Formula, System, Functional, Remark, Bader charge of the reacting Ru atom at the transition state [e], Bader charge of the reacting C atom at the transition state [e], Bader charge of the reacting H atom at the transition state [e]
clean Ru(0001), "reaction Ru(EtCp)2 → C14H17Ru* + H* (by C-H scission; Ru(EtCp)2 = bis(ethylcyclopentadienyl)ruthenium) at a full inhibitor layer of 1,2-ethanedithiol (bound by ethanedithiol → C2H5S2* + ½ H2; 3.2 per nm²), cell footprint 1.57 nm²", r²SCAN+rVV10, "the inhibitors move aside, over an unknown barrier", 0.13, -0.21, -0.04